Q: What does LDA give for Cu₃SbSe₄ (space group I-42m, no. 121)?
A: The mean density of states in a window of roughly ±0.2 eV centred on E_F is 0.310 states/eV per atom.

Q: What does PBEsol give for Ba4RhAu (space group C2/m)?
A: The Debye characteristic temperature from elastic data is 100.6 K.